Calculated properties

r2SCAN+rVV10 gives InS (space group Fm-3m) a bulk modulus of 69 GPa.

r2SCAN+rVV10 gives Nb3N2 (space group R-3c, rhombohedral) a bulk modulus of 293 GPa.

DFT (r2SCAN) gives NaCl-type PaN a bulk modulus of 234 GPa.

r2SCAN+rVV10 gives Al2Si8C9O (space group P21, monoclinic) a bulk modulus of 213 GPa.

DFT (r2SCAN) gives TaWC2 (space group P-6m2, hexagonal) a bulk modulus of 348 GPa.

DFT (r2SCAN) gives Ti6SnN3 (space group Cmc21, orthorhombic) a bulk modulus of 180 GPa.

DFT (r2SCAN) predicts that Al2WO6 (space group P42/mnm, tetragonal) has a bulk modulus of 241 GPa.

DFT (r2SCAN) predicts that PaHfN2 (space group P4/mmm) has a bulk modulus of 251 GPa.

r2SCAN+rVV10 predicts that SrCdAsF (space group P4/nmm, tetragonal) has a bulk modulus of 57 GPa.

DFT (r2SCAN) predicts that Ta2Ni2RuSi (space group Cmcm, orthorhombic) has a bulk modulus of 259 GPa.

r2SCAN+rVV10 gives TeO3 (space group Cmcm) a bulk modulus of 120 GPa.

DFT (r2SCAN) gives HoPtAl (space group P-62m, hexagonal) a bulk modulus of 123 GPa.

DFT (r2SCAN) predicts that V5Ni4P4 (space group I4/m) has a bulk modulus of 227 GPa.

r2SCAN+rVV10 predicts that In2TeO6 (space group P321, trigonal) has a bulk modulus of 170 GPa.

r2SCAN+rVV10 gives Mg3Al2SnTe8 (space group P-4, tetragonal) a bulk modulus of 31 GPa.

DFT (r2SCAN) predicts that ZnS (space group P42/mnm, tetragonal) has a bulk modulus of 71 GPa. Experimentally, ZnS (phase not stated) has a bulk modulus of 77 GPa.

DFT (r2SCAN) predicts that CsSc4Zr8N15 (space group C2/m, monoclinic) has a bulk modulus of 88 GPa.

DFT (r2SCAN) gives ZnSbP (space group P41, tetragonal) a bulk modulus of 56 GPa.

DFT (r2SCAN) gives Ta2N3Cl (space group C2/m, monoclinic) a bulk modulus of 106 GPa.

DFT (r2SCAN) gives LiCuS (space group P63/mmc, hexagonal) a bulk modulus of 59 GPa.

DFT (r2SCAN) gives Ti4Re2Co3Be (space group P4/mmm) a bulk modulus of 187 GPa.

DFT (r2SCAN) gives Ta2Nb4SnC2P3 (space group P-6m2, hexagonal) a bulk modulus of 198 GPa.

DFT (r2SCAN) gives Sc6In2O (space group Fm-3m, cubic) a bulk modulus of 82 GPa.

DFT (r2SCAN) gives D022 TiAl3 (space group I4/mmm) a bulk modulus of 116 GPa. In the lab, it shows a bulk modulus of 105.6 GPa (tI8, polycrystal, average of single-crystal constants).